DFT results

compound & case & theory & remark & result \\
\hline
amorphous Al2O3 with 7.2 OH per nm² & reaction O-H* + TiCl4 → O-TiCl3* + HCl (first ligand exchange), 1.11 nm² cell & r²SCAN+rVV10 & one patch of a glass that a learned potential made; other bonds change too & Bader partial charge of the reacting oxygen atom at the transition state -1.32 e; Bader partial charge of the reacting hydrogen atom at the transition state 0.57 e; Bader partial charge of the reacting titanium atom at the transition state 2.11 e; Bader partial charge of the reacting chlorine atom at the transition state -0.69 e \\
α-cristobalite SiO2(101) with 4.9 single silanols per nm² & reaction O-SnBr3* + NH3 → O-SnBr2(NH2)* + HBr (co-reactant's ligand exchange; following O-H* + SnBr4 → O-SnBr3* + HBr; the grafted Sn is bonded to one O of the surface), 1.63 nm² cell & r²SCAN+rVV10 & charges from the smooth valence density & AIM charge of the reacting O atom in the transition structure -1.45 e; AIM charge of the reacting Sn atom in the transition structure 2.01 e; AIM charge of the reacting Br atom in the transition structure -0.51 e; AIM charge of the reacting N atom in the transition structure -1.36 e \\
hydroxylated hexagonal La$_{2}$O$_{3}$(0001) (10.0 OH nm⁻²) & reaction O-H* + Ti(NMe2)4 → O-Ti(NMe2)3* + HNMe2 (first ligand exchange), 1.20 nm² cell & r²SCAN+rVV10 & - & Bader partial charge of the reacting oxygen atom at the transition state -1.34 e; Bader partial charge of the reacting hydrogen atom at the transition state 0.56 e; Bader partial charge of the reacting titanium atom at the transition state 2.11 e; Bader partial charge of the reacting nitrogen atom at the transition state -1.20 e \\
bare Pt(111) facet & reaction H2O → OH* + H* (dissociative adsorption), 1.07 nm² cell & r²SCAN+rVV10 & its electronic state is in doubt & Bader partial charge of the reacting oxygen atom at the transition state -0.94 e; Bader partial charge of the reacting hydrogen atom at the transition state 0.22 e \\